1. GeNbOI4F in C2, No. 5: r2SCAN+D4 density ρ 4.89 g/cc, E_hull (compound itself excluded from the hull) 118 meV atom⁻¹, electronic density of states at the Fermi level N(EF) 0.04 per eV per atom